DFT results

## YbNi₄As₂ in P4₂/mnm, No. 136
r2SCAN meta-GGA results
electric field gradient Vzz at Ni: -1.79 ×10²¹ V/m²
(Vxx − Vyy)/Vzz at the Ni site: 0.27
magnitude of CQ(Ni): 7.01 MHz
highest Ni NQR frequency: 3.55 MHz
electric field gradient Vzz at As: 6.07 ×10²¹ V/m²
(Vxx − Vyy)/Vzz at the As site: 0.69

## La2SnO2S3 in Pnma
r2SCAN meta-GGA results
electric field gradient Vzz at La: 10.9 ×10²¹ V/m²
(Vxx − Vyy)/Vzz at the La site: 0.06
magnitude of CQ(La): 54.4 MHz
highest La NQR frequency: 11.6 MHz
electric field gradient Vzz at Sn: -17.2 ×10²¹ V/m²
(Vxx − Vyy)/Vzz at the Sn site: 0.40

## K₄SnSiS₆ in P1, No. 1
r²SCAN+rVV10 results
electric field gradient Vzz at Sn: -13.9 ×10²¹ V/m²
(Vxx − Vyy)/Vzz at the Sn site: 0.93
electric field gradient Vzz at Si: -3.54 ×10²¹ V/m²
(Vxx − Vyy)/Vzz at the Si site: 0.82

## Rb₃Tl₂InCl₆ in C2/m, No. 12
r²SCAN+rVV10 results
electric field gradient Vzz at Tl: 0.76 ×10²¹ V/m²
(Vxx − Vyy)/Vzz at the Tl site: 0.03
electric field gradient Vzz at In: 0.28 ×10²¹ V/m²
(Vxx − Vyy)/Vzz at the In site: 0.07
magnitude of CQ(In): 5.26 MHz
highest In NQR frequency: 0.876 MHz